Compound  Symmetry  System  Functional  Remark  Result
C4Br4S3  #2  pressure: 2 GPa  DFT (LDA)  -  directionally averaged hole effective mass (harmonic mean) 2.555 m_0
PN9  #148  -  MVS  -  directionally averaged hole effective mass (harmonic mean) 4.628 m_0
Na2Li2SeTe  P4mm  -  DFT-PBEsol  doubtful: two programs disagree under PBEsol  directionally averaged hole effective mass (harmonic mean) 0.662 m_0
CH3Cl  #14  -  DFT (LDA)  doubtful: the cells may differ in a second way, such as a distortion that only some of them made, so their differences needn't come from the stated change  directionally averaged hole effective mass (harmonic mean) 1.661 m_0
diindium trisulfide  #167  uniaxial strain ∥ [11-20]: +1%  DFT-PBEsol  -  directionally averaged hole effective mass (harmonic mean) 0.661 m_0; strain energy per atom 0.511 meV atom⁻¹; tension-positive uniaxial stress 0.776 GPa
Ga2AlAsN2  #20  -  DFT-r2SCAN  doubtful  directionally averaged hole effective mass (harmonic mean) 0.382 m_0
Be2SnSiP4  #82  -  DFT-r2SCAN  -  directionally averaged hole effective mass (harmonic mean) 0.272 m_0
PdPtSn2S6  #8  -  optB88-vdW  -  directionally averaged hole effective mass (harmonic mean) 1.118 m_0
In2Al5P3As4  #160  pressure: 1 GPa  DFT-PBEsol  -  directionally averaged hole effective mass (harmonic mean) 0.245 m_0
Mg3Al2O6  R3m  -  LMBJ  doubtful  directionally averaged hole effective mass (harmonic mean) 4.600 m_0
C18H14O2S2  P-1  at 2 GPa  r²SCAN+D3(BJ)  -  directionally averaged hole effective mass (harmonic mean) 1.316 m_0
Ba2Li2STeF2  #99  -  DFT-r2SCAN  doubtful  directionally averaged hole effective mass (harmonic mean) 0.796 m_0
dimorphite (As4S3)  Pnma  +1% biaxial strain in the (001) plane, other dimensions held  SCAN  -  directionally averaged hole effective mass (harmonic mean) 1.786 m_0
C22H18O2  P-1  -  PBEsol+D3(BJ)  doubtful  directionally averaged hole effective mass (harmonic mean) 4.194 m_0
InAl3As2P2  #156  -  DFT-r2SCAN  -  directionally averaged hole effective mass (harmonic mean) 0.343 m_0
Ag2ClI  #156  -  DFT-PBEsol  -  directionally averaged hole effective mass (harmonic mean) 0.471 m_0; isotropic shear modulus μ (Hill approximation) 4.37 GPa; Young's modulus (Voigt–Reuss–Hill average) 12.56 GPa; single-crystal elastic constant C11 41.80 GPa; single-crystal elastic constant C12 31.90 GPa